{"compound": "isolated TiO2(112) slab of 2 cation layers cleaved from bulk anatase (I41/amd)", "system": "without adsorbed species", "method": "one-shot HSE06 on r2SCAN+rVV10 orbitals and geometries", "remark": "not checked against measurements; the film left that phase as it relaxed, and what it became depends on the search; these methods wrongly put other TiO2 phases below rutile", "total energy minus that of the bulk rutile (P42/mnm) phase [meV per cation]": 458.9}